| crystal | system | method | remark | Hirshfeld charge of the reacting Si atom (at the transition state) [e] | Hirshfeld charge of the reacting C atom (at the transition state) [e] | Hirshfeld charge of the reacting F atom (at the transition state) [e] |
|---|---|---|---|---|---|---|
| amorphous Si3N4 surface bearing 4.3 fluorine atoms and 4.3 NH groups per square nanometer | etch step (*N)SiF3 + CHF3(g) → *N(CHF2) + SiF4(g) (CHF3 breaking the last Si-N back bond; once the site has reacted with 2 HF), initial d(Si-F) = 1.57, 1.58, 1.58 Å and d(Si-N) = 1.67 Å at the reacting Si, 1.67 Å bond broken, cell area 1.16 nm² | r2SCAN+rVV10 | one patch of a glass that a learned potential made; one site of one small amorphous model; the surface is metastable, as it has a lower form | 0.50 | 0.33 | -0.26 |